First-principles data

Crystal & Symmetry & Theory & Remark & Magnetic moment per atom [μB per atom] \\
\hline
orthorhombic Ti$_3$HfC$_4$ & #65 & r²SCAN & - & 0.00 \\
tetragonal ZrUBaCsO$_6$ & #113 & r²SCAN & - & 0.00 \\
rhombohedral PbPdRh$_3$Dy & #160 & r²SCAN & 4f moments left out & 0.00 \\
NaFeGeF7 & Imma & r²SCAN & - & 0.00 \\
monoclinic LiCs$_2$SbS$_4$ & #5 & GGA-PBE & - & 0.00 \\
hexagonal Al$_3$Sc$_3$LiSi$_2$ & #189 & GGA-PBE & - & 0.00 \\
Ag2ReI6 & R-3 & r2SCAN+rVV10 & - & 0.00 \\
triclinic HgLiBO$_3$ & #2 & GGA-PBEsol & - & 0.00 \\
rhombohedral Sr$_2$K$_2$NCl$_3$ & #166 & r²SCAN & - & 0.00 \\
orthorhombic Ni$_2$LiO$_4$ & #74 & r2SCAN+U & - & 0.43 \\
cubic TiFe$_3$Ba$_4$O$_{12}$ & #204 & r2SCAN+U & - & 0.60 \\
LaScSe3 & Pnma & r2SCAN+rVV10 & - & 0.00 \\